Rb₂Cs₂Se₃S₃ (Cm); PET-MAD-S 1.6 (machine-learned potential); Hill-averaged shear modulus GH 8.52 GPa; VRH Young's modulus 21.46 GPa; νH 0.260; longitudinal acoustic velocity (polycrystalline average) 2.663 km s⁻¹; shear sound speed (polycrystalline) 1.517 km s⁻¹; Debye temperature from elastic constants 154.1 K
Zn₂Al₃InSe₈ (C2); PET-MAD-S 1.6 (machine-learned potential); Hill-averaged shear modulus GH 25.56 GPa; VRH Young's modulus 63.73 GPa
Ba2CeWS6 (P4/mmm); PET-OMat-S (machine-learned potential); Hill-averaged shear modulus GH 27.00 GPa; VRH Young's modulus 70.64 GPa; single-crystal elastic constant C11 111.3 GPa; single-crystal elastic constant C12 34.91 GPa; single-crystal elastic constant C13 32.11 GPa; single-crystal elastic constant C33 132.0 GPa
MgCoO2 (R-3m); MACE-MPA-0 (machine-learned potential); Hill-averaged shear modulus GH 75.88 GPa; VRH Young's modulus 195.6 GPa; single-crystal elastic constant C11 262.8 GPa; single-crystal elastic constant C12 102.2 GPa; single-crystal elastic constant C13 88.77 GPa; single-crystal elastic constant C33 304.2 GPa